DFT results

HfTaPt4 in Cmmm | WC (remark: doubtful: it includes the strain energy of another functional's geometry) | energy of mixing from HfPt2 and TaPt2 in the I4/mmm structure: -15.75 meV/atom